Crystal  Space group  System  Functional  Remark  Result
SiH2I2 adsorbed on bare Ir(111)  -  coverage 0.98 per nm², intact  r2SCAN+rVV10  at best metastable, as a reacted form is lower in r2SCAN+rVV10  shortest bond from adsorbate I to surface Ir 2.73 Å; maximum change in I–Si bond length upon adsorption 0.045 Å; maximum change in Si–H bond length upon adsorption 0.012 Å
rutile TiO2 with 2 Al for Ti and 1 O vacancy in 8 formula units  -  lowest arrangement found, (100) film clamped to the lattice of RuO2, space group Cm, the ideal rutile cell's axes, single domain at 0 K and fixed strain  LDA  the same calculation in r2SCAN+rVV10 missed its lab check; functionals give different space groups; the cell is polar, so this may be a frozen ferroelectric's response; undoped rutile TiO2 comes out much too soft  average static dielectric constant 46.7; total (electronic + ionic) out-of-plane dielectric constant 33.0; static dielectric tensor component εaa 33.0; zero-frequency dielectric constant for E ∥ b 33.0; c-axis static κ 74.0
Zr at the Σ7 (21-30)[0001] symmetric tilt grain boundary in hcp Ru  -  one solute atom per 0.61 nm²  PBEsol  the same calculation in r2SCAN missed its lab check  ΔE_seg for the most stable segregation site, bulk Ru substitutional reference (negative = attractive) -2.24 eV
NH3 on mono-H-terminated Si(100)-(2×1), both dimer atoms carrying one H each  -  not dissociated, surface concentration 0.85E14 cm-2  r2SCAN+rVV10  -  shortest non-bonded adsorbate N to surface Si distance 3.41 Å; maximum change in N–H bond length upon adsorption 0.001 Å
amorphous form of InGaZnO4  -  O atom (bonded to 2 In and 1 Ga; 2.76 Å from the defect) at interstitial H (charge -1; as H on metal; nearest metals Zn at 1.7 Å, Ga at 1.9 Å, In at 3.0 Å, In at 3.3 Å and Zn at 3.4 Å)  LAK on r2SCAN geometries  such values missed their lab check; a learned potential made the glass; usually not the lowest form at this charge  ¹⁷O C_Q 4.78 MHz
Sr–Lu pair (neutral atoms, isolated)  -  unrestricted formalism, lowest electronic state obtained  scalar-relativistic r2SCAN  -  twice the total spin projection (2S_z) at 2.4 Å 3; twice the total spin projection (2S_z) at 2.6 Å 3; twice the total spin projection (2S_z) at 2.8 Å 3; twice the total spin projection (2S_z) at 3 Å 3
the gas-phase reaction Se(NMe2)2 + NH3 → Se(NH2)(NMe2) + HNMe2  -  -  PBE0-D3(BJ)  not checked against measurements  ΔrH(298 K) 15.6 kJ/mol; ΔrS(298 K, 1 bar) 28 J/(mol K)
the gas-phase dissociative electron attachment e⁻ + Zr(SiMe3)Cl3 → ZrCl3 + SiMe3⁻  -  -  B2GP-PLYP-D3(BJ)//ωB97X-D3(BJ)  not checked against measurements  thermodynamic energy threshold E_thr at 0 K 1.76 eV
gas-phase reaction Rh(MeCp)(chd) → Rh(chd) + MeCp  -  chd: 1,3-cyclohexadiene  rev-vdW-DF2//PBE0-D3(BJ)  not checked against measurements; a structure keeps a stray imaginary mode  heat of reaction, ΔH, at 298 K 437.8 kJ/mol
surface reaction between MoO2Br2* and Si(CH3)3* giving MoO2Br* and SiBr(CH3)3* on molybdenum (110)  -  -  harmonic transition-state theory on RPBE//rev-vdW-DF2  the saddle is only one stage's, and another may be higher; DFT didn't follow the whole path  log10 of the forward reaction rate per site in s⁻¹ at unit coverages and 200 °C -3.9; log10 of the forward reaction rate per site in s⁻¹ at unit coverages and 300 °C -0.7; log10 of the forward reaction rate per site in s⁻¹ at unit coverages and 400 °C 1.5; log10 kb (s⁻¹ per site, unit coverages) at 300 °C 6.0
amorphous Al2O3 with 7.2 OH per nm²  -  C atom (bonded to H, 2 C and Hf; one of 10 alike) of intact adsorbed HfCp2Cl2, coverage 0.90 per nm²  PBEsol ΔSCF on r2SCAN+rVV10 geometries  its lab check passed, but had no case like this; one small patch, and a learned potential made the glass; the surface is metastable, as it has a lower form  C 1s XPS peak position on a binding-energy scale zeroed at the adsorbate-free surface's vacuum level and calibrated with one measured line 289.73 eV
hafnium monosilicide  Pnma, no. 62  (110)-oriented surface, outer planes as cut: Si/Hf/Hf/Si at depths of 0.0/0.4/0.9/1.4 Å, axes: 6.9 × 3.8 × 5.2 Å  r2SCAN+rVV10//rev-vdW-DF2  not checked against measurements  workfunction 4.1 eV
adsorbed rhodium cluster of 3 atoms on clean monoclinic HfO2(-111)  -  lowest-energy structure lying parallel to the surface  r2SCAN+rVV10  -  shortest Rh-Rh internuclear distance in the cluster 2.44 Å; d_min(O_surf) 2.15 Å; total Bader charge of the cluster 0.08 e; Hirshfeld-partitioned net spin moment on the supported cluster 4.7 Bohr magnetons; binding energy of the cluster to the surface, relative to the free cluster in the same frozen geometry (positive if bound) 5.43 eV
intact O2 molecule in the interstitial space of amorphous In–Ga–Zn oxide (In/Ga/Zn = 1/4/1)  -  site by a void, relaxed structure for q = 0: triplet O2, zero metal coordination on each O  DD-PBE0  a learned potential made the glass; not checked against measurements, and a related check on crystals missed; one site in one model  (0/2−) level's depth below the conduction band minimum 1.18 eV; (0/−) level's depth below the conduction band minimum 1.42 eV; (−/2−) level's depth below the conduction band minimum 0.93 eV
Cl/RuAl(110) with 16.0 Cl atoms nm⁻² adsorbed on the originally clean surface  -  removal of one surface atom as AlCl3(g), 1.00 nm² supercell  rev-vdW-DF2//r2SCAN+rVV10  not checked against measurements; a rebuilt layer, which a real surface needn't reach; an upper bound; r2SCAN+rVV10's magnetism here may be an artefact  removal energy at the easiest site found, with any ligands taken from the surface 0.56 eV
the reaction AlHI* → AlI* + H* on Al-terminated γ-TiAl(110)  -  -  optB88-vdW//rev-vdW-DF2  the same calculation in rev-vdW-DF2 missed its lab check; no saddle, as the path falls straight to the products  barrier along the proposed path, relative to the adsorbed reactant 0.10 eV